DFT results

amorphous SiO2/largely crystalline HfO2 with an oxide layer of Hg, at 3.6×10¹⁴ cations/cm² by r²SCAN (remark: a learned potential made the glass; this method failed its lab check) → threshold voltage shift ΔV_th -0.625 V, thickness increment Δt 1.334 Å, ΔE per cation vs. crystalline oxide -0.115 eV
amorphous SiO2/predominantly crystalline HfO2 with an oxide layer of 50% terbium and 50% tungsten by r²SCAN (remark: a learned potential made the glass) → threshold voltage shift ΔV_th -0.208 V, thickness increment Δt 3.497 Å, ΔE per cation vs. crystalline oxide -0.129 eV
amorphous SiO2/predominantly crystalline HfO2 with an oxide layer of 75% dysprosium and 25% tantalum by r²SCAN (remark: a learned potential made the glass) → threshold voltage shift ΔV_th -0.302 V, thickness increment Δt 2.724 Å, ΔE per cation vs. crystalline oxide -0.086 eV
amorphous SiO2/predominantly crystalline HfO2 with an oxide layer of 75% silver and 25% titanium by r²SCAN (remark: a learned potential made the glass) → threshold voltage shift ΔV_th -0.882 V, thickness increment Δt 2.017 Å, ΔE per cation vs. crystalline oxide -0.034 eV
amorphous SiO2/predominantly crystalline HfO2 with an oxide layer of 75% tin and 25% technetium by r²SCAN (remark: a learned potential made the glass) → threshold voltage shift ΔV_th 0.016 V, thickness increment Δt 3.597 Å, ΔE per cation vs. crystalline oxide 0.608 eV
amorphous SiO2/largely crystalline HfO2 with an oxide layer of 75% Ti and 25% Sr by r²SCAN (remark: a learned potential made the glass) → threshold voltage shift ΔV_th -0.443 V, thickness increment Δt 2.456 Å, ΔE per cation vs. crystalline oxide -0.286 eV
amorphous SiO2/largely crystalline HfO2 with an oxide layer of 75% Ge and 25% Al by r²SCAN (remark: a learned potential made the glass) → threshold voltage shift ΔV_th 0.017 V, thickness increment Δt 2.520 Å, ΔE per cation vs. crystalline oxide 0.375 eV
amorphous SiO2/predominantly crystalline HfO2 with an oxide layer of 50% indium and 50% titanium by r²SCAN (remark: a learned potential made the glass) → threshold voltage shift ΔV_th -0.048 V, thickness increment Δt 2.431 Å, ΔE per cation vs. crystalline oxide 0.275 eV